First-principles data

r2SCAN gives the (170) face of YIrZn2 (space group Cmcm, #63) a surface energy of 1.27 J/m2. r2SCAN+rVV10 predicts that the (10-11) face of La2Te (space group R-3m, #166) (remark: perhaps lowered by a distortion) has a surface energy of 0.69 J/m2. r2SCAN predicts that the (010) face of SrZn15Si8O32 (space group P1, #1) has a surface energy of 0.86 J/m2. r2SCAN+rVV10 gives the (112) face of Fe3Al2Ge (space group C2/m, #12) a surface energy of 1.55 J/m2. r2SCAN predicts that the (100) face of Li3MnGa4 (space group I4/mmm, #139) has a surface energy of 0.60 J/m2. r2SCAN predicts that the (10-10) face of MgZn2-type KAu2 has a surface energy of 0.43 J/m2. r2SCAN predicts that the (103) face of CrIr2Zn (space group P4/mmm, #123) has a surface energy of 2.24 J/m2. r2SCAN+rVV10 gives the (130) face of Ti3P-type Nb3Si a surface energy of 2.73 J/m2. r2SCAN+rVV10 gives the (010) face of Cs2WSe4 (space group Pnma, #62) a surface energy of 0.24 J/m2. r2SCAN+rVV10 gives the (010) face of Ra3Sb4 (space group Fdd2, #43) a surface energy of 0.48 J/m2. r2SCAN+rVV10 predicts that the (0001) face of TbGaI (space group P-3m1, #164) has a surface energy of 0.12 J/m2. r2SCAN predicts that the (10-13) face of Cu2HfSn (space group P6_3/mmc, #194) has a surface energy of 1.46 J/m2. r2SCAN predicts that the (110) face of Li4NpO5 (space group I4/m, #87) has a surface energy of 0.59 J/m2. r2SCAN predicts that the (10-13) face of CaYIn (space group P6_3/mmc, #194) has a surface energy of 0.95 J/m2. r2SCAN+rVV10 gives the (110) face of In2AsSe (space group P4/mmm, #123) a surface energy of 0.50 J/m2. r2SCAN gives the (310) face of Mg2GeO4 (space group Fd-3m, #227) a surface energy of 1.86 J/m2. r2SCAN gives the (11-22) face of BaAu4Zn6 (space group P-6m2, #187) a surface energy of 0.84 J/m2. PBEsol predicts that the (10-11) surface of C40 TiSi2 (space group P6222) has a surface energy of 1.88 J/m2. r2SCAN+rVV10 predicts that the (101) face of AgCuZnSnSe4 (space group I-4, #82) has a surface energy of 0.48 J/m2. r2SCAN+U gives the (01-12) face of R-phase BiFeO3 a surface energy of 0.72 J/m2. r2SCAN predicts that the (111) face of La2Cu2In (space group P4/mbm, #127) has a surface energy of 1.01 J/m2. r2SCAN+U+rVV10 gives the (311) face of Rb2NaMoCl6 (space group Fm-3m, #225) (remark: perhaps lowered by a distortion) a surface energy of 0.40 J/m2. r2SCAN predicts that the (001) face of Bi7Ta3O18 (space group P1, #1) (remark: perhaps lowered by a distortion) has a surface energy of 0.68 J/m2. r2SCAN gives the (111) surface of Sc3In5 (space group Cmmm) a surface energy of 1.00 J/m2. r2SCAN gives the (210) surface of Nb3Ni2Si (space group Fd-3m) (no spin) a surface energy of 2.68 J/m2. r2SCAN+rVV10 predicts that the (221) surface of Ac3InS6 (space group Cmc21) has a surface energy of 0.67 J/m2. r2SCAN+rVV10 gives the (102) surface of Ba3PbTe4 (space group Pmmm) a surface energy of 0.36 J/m2. PBEsol gives the (211) face of η-carbide-type Zr3Zn3O a surface energy of 1.77 J/m2. r2SCAN predicts that the (210) face of cubic Laves phase ZrW2 has a surface energy of 3.30 J/m2. r2SCAN predicts that the (100) face of YAsS (space group Pnma, #62) has a surface energy of 0.56 J/m2. r2SCAN+rVV10 gives the (111) face of RuIn3Al8Sb12 (space group P1, #1) (remark: may be polar) a surface energy of 0.75 J/m2. r2SCAN+rVV10 gives the (011) face of Sr3Ge2O7 (space group P-1, #2) a surface energy of 0.60 J/m2.